First-principles data

HSE06 hybrid DFT run on Y₂Fe₃Al in P6₃/mmc, Y_Fe⁰ defect, 36-atom supercell, elemental reference states (remark: doubtful: it includes the strain energy of another functional's geometry) finished: formation energy = 2.47 eV
HSE06 hybrid DFT run on Y₄Ag₃Ga in R3̄m, v_Ag⁰ defect (site 1 of 2), 32-atom supercell finished: density of states within about 0.4 eV of the Fermi level = 0.605 states/eV per atom
r²SCAN+rVV10 run on Zr2AgIn in P4/mmm, (110) surface, 4.4 Å film finished: surface energy = 1.63 J/m2
vdW-DF2 run on Cu₂ZnSnS₄ in I4̄, C_S defect, sublattice concentration 1/16 finished: theoretical gap between filled and empty levels = 0.000 eV
r2SCAN meta-GGA run on CNAS (Ca₃Al₃Si₂NbO₁₄), Pb_Al defect, sublattice concentration 1/6 finished: net spin moment of the cell = 1 μB, largest spin moment on one atom = 0.182 μB
r²SCAN+D3(BJ) run on KAgF5 in C2/m finished: density of states within about 0.2 eV of the Fermi level = 0.071 states/eV per atom
HSE06 hybrid DFT run on Y₄ScAu₅ (110) in P4/mmm, 4.9 Å thin film finished: density of states within about 0.2 eV of the Fermi level = 0.787 states/eV per atom
rev-vdW-DF2 run on Ca₃InO in Pm3̄m finished: formation energy = -1.55 eV/atom